tetragonal O6Pb2SnTa in P4/mmm
functional: DFT (PBEsol)
N(E) within ~0.2 eV of EF: 0.292 states/eV per atom

hexagonal Co6Ge4Si2Ti in P-6m2
functional: DFT-LDA
crystallographic density Dx: 8.065 g/cm³
⟨dNN⟩: 2.368 Å
lattice parameter a: 4.880 Å
c-axis lattice parameter: 7.468 Å
mean bond length between the Ti site and its 20 nearest neighbours: 2.934 Å

GePb2O6 in C2
functional: MACE-MPA-0 (machine-learned potential)
mean atomic volume: 13.8 Å3/atom

trigonal ReS4V in P-3m1
functional: DFT (PBE)
N(E) within ~0.4 eV of EF: 0.655 states/eV per atom
near-EF spin polarization: -7.34 %
highest spin magnetic moment among all atomic sites: 0.642 μ_B